Simulation summary

When Sb₂AlNAs₂ (space group P3̄m1, #164) is calculated with r2SCAN, the volume is 19 Å³/atom.
When Hf₂InCuO₆ (space group R3, #146) is calculated with PBEsol, the volume is 12 Å³/atom.
When NbZrHfSb (space group I4/mmm, #139) is calculated with HSE06, the volume is 21 Å³/atom.
When Pt₃IrW₄ (space group Fmm2, #42) is calculated with r2SCAN, the volume is 15 Å³/atom.